DFT results

Compound, Symmetry, measured, Functional, Result
Sr2FeTaO6, P4/mmm, -, r2SCAN+U, D_calc 6.47 g cm⁻³; energy relative to competing phases 49 meV per atom
SrAl2, I41/amd, "SrAl2 (orthorhombic, Imma): density 3.12 g/cm³", GGA-PBE, D_calc 2.85 g cm⁻³; energy relative to competing phases 58 meV per atom; cohesive energy (E_coh) 3.03 eV atom⁻¹; DOS at the Fermi level 0.67 per eV per atom
MnPO4, C2/c, "MnPO4 (purpurite, Pnma): density 3.4 g/cm³", r2SCAN+U, D_calc 3.76 g cm⁻³; energy relative to competing phases -47 meV per atom
CuMn2O4, Imma, CuMn2O4 (Fd-3m): density 5.01 g/cm³, r²SCAN, D_calc 5.32 g cm⁻³; energy relative to competing phases 58 meV per atom; cohesive energy (E_coh) 4.77 eV atom⁻¹
NbPdP8, P-31c, -, r²SCAN, D_calc 4.63 g cm⁻³; cohesive energy (E_coh) 4.13 eV atom⁻¹; DOS at the Fermi level 0.24 per eV per atom
MgZrN2, I41/amd, -, GGA-PBE, D_calc 5.15 g cm⁻³; energy relative to competing phases -158 meV per atom; cohesive energy (E_coh) 5.92 eV atom⁻¹
Ni2BeSi2P, R3m, -, r²SCAN, D_calc 4.85 g cm⁻³; cohesive energy (E_coh) 4.68 eV atom⁻¹; DOS at the Fermi level 0.173 per eV per atom
CoGa4, Im-3m, -, r²SCAN, D_calc 6.73 g cm⁻³; energy relative to competing phases 69 meV per atom; cohesive energy (E_coh) 3.30 eV atom⁻¹; DOS at the Fermi level 0.50 per eV per atom
Sc2NiSi2, Immm, -, GGA-PBE, D_calc 4.17 g cm⁻³; energy relative to competing phases 68 meV per atom; cohesive energy (E_coh) 5.23 eV atom⁻¹; DOS at the Fermi level 0.91 per eV per atom
PbVO3, P4mm, -, r2SCAN+U+rVV10, D_calc 7.69 g cm⁻³; energy relative to competing phases 1 meV per atom
Ba2CuIrO6, I4/mmm, -, r²SCAN, D_calc 7.84 g cm⁻³; cohesive energy (E_coh) 5.01 eV atom⁻¹; DOS at the Fermi level 0.12 per eV per atom
KInCr2O8, R-3, -, r²SCAN, D_calc 3.73 g cm⁻³; energy relative to competing phases -43 meV per atom; cohesive energy (E_coh) 4.67 eV atom⁻¹